Simulation summary

GeSi2N4 in Pm | MS2 | theoretical smallest direct gap 4.040 eV
Zn5S3Se2 in Cm | LDA | theoretical smallest direct gap 1.457 eV
thallium sodium fluoride TlNaF2 in R-3m | PBE0@PBE | theoretical smallest direct gap 4.428 eV
Al2NP in Amm2 | r²SCAN+D3(BJ) (remark: doubtful: the gap is so narrow that the bands may be crossed or inverted) | theoretical smallest direct gap 0.164 eV